DFT results

the reaction Ti(CH3CH(CH3)O)2* → Ti(CH3CH(CH3)O)* + CH3CH(CH3)O* on Si-terminated C49-TiSi2(021) (axes a < c < b) | harmonic transition-state theory on RPBE//rev-vdW-DF2 | log10 of the backward rate constant in s⁻¹ (300 °C, per site at unit coverages) 8.2